low-density a-InGaZnO₄ model with ρ = 5.53 g·cm⁻³, O atom (bonded to 1 In and 2 Ga; to 2 In and 2 Ga without the defect; 3.94 Å from the defect) at an O vacancy holding one H (charge -1; as H on metal; the missing O was bonded to 2 In, 1 Ga and 1 Zn; nearest metals Zn at 1.9 Å, Ga at 2.0 Å, In at 2.6 Å, In at 2.8 Å and Ga at 3.2 Å) by r2SCAN (remark: not checked against measurements; a learned potential made the glass; metals trap two of the electrons, and in HSE06 such forms are almost never as stable as charge +1; without the cell's charged background, about 0.2 eV higher per unit of positive charge; with the core hole its sign may differ) → O 1s binding energy shift in the initial-state approximation, relative to the O mean in the pristine film -0.05 eV, change in the atom's initial-state O 1s binding energy on introducing the defect -0.11 eV